Formula & Case & Functional & Remark & Core-level Cu 2p3/2 binding energy (from the Fermi level, calibrated to one measured line) [eV] & Core-level Cu 2p3/2 binding-energy shift (relative to the substrate's own line) [eV] \\
\hline
bare (111)-oriented copper surface & surface Cu atom (bonded to 9 Cu, and to N of the adsorbate; 0.2 Å above the adsorbate-free surface's top heavy atom; one of 2 alike) beside the adsorbed product of the step SiH3(NiPr2) → SiH3* + NiPr2*, coverage 1.14 per nm² & RPBE ΔSCF on r2SCAN+rVV10 geometries & its lab check passed, but had no case like this; the product may have lower forms & 932.47 & -0.34 \\